{"compound": "GaN", "system": "substitutional Ru on the Ga site (RuGa), charge +2, spin 1/2, about Cs symmetry, nucleus: Ru with 4 N at 1.88 to 1.93 Å, part of the defect and with the most spin", "method": "HSE06 hybrid DFT", "remark": "transition-metal guests' couplings missed their lab check; the orbital term is left out, and may be large", "smallest-magnitude principal value of the ¹⁰¹Ru hyperfine tensor [MHz]": -6.04, "intermediate-magnitude principal value of the ¹⁰¹Ru hyperfine tensor [MHz]": 79.5, "largest-magnitude principal value of the ¹⁰¹Ru hyperfine tensor [MHz]": 86.8, "core-polarisation contribution to A_iso(Ru-101) [MHz]": 18.3}